{"formula": "alpha-cristobalite SiO₂ (101) surface carrying 4.9 × 10¹⁴ single silanols/cm²", "case": "band of the C-C stretch of CH3 bonded to C (one mode per cell) at the reacting site after the step O-MoCl4* + AlEt3 → O-MoEtCl3* + AlEt2Cl (earlier: MoCl5 binds at O-H and loses Cl as HCl), 1.6 nm² cell", "xc": "PBEsol", "remark": "another conformer than in r2SCAN+rVV10; the product may have lower forms", "average length of the bonds undergoing the stretching vibration [Å]": 1.521}